DFT results

YLuO3 (Cm), S substituting for O (site 7 of 9), 1 in 18 by revPBE0 => theoretical largest spacing between adjacent energy levels near the Fermi level 5.800 eV, theoretical HOMO-LUMO gap 5.800 eV
Ti10TaNb (C2/m) by DFT-r2SCAN => density of electronic states g(E) within roughly 0.4 eV on either side of the Fermi level 1.457 states/eV per atom, ΔH_mix relative to Ti5Ta (Cmmm) and Ti5Nb (Cmmm) 0.719 meV per atom
Ca3Mg6SbP2As3 (P31m) by PET-OMAD-S+D3(BJ) (machine-learned potential) => ΔH_f -0.9 eV atom⁻¹
Sc2Se2Te (Immm), (1 0 0) facet, 5.9 Å slab by DFT-PBEsol => E_vac − E_CBM 4.5 eV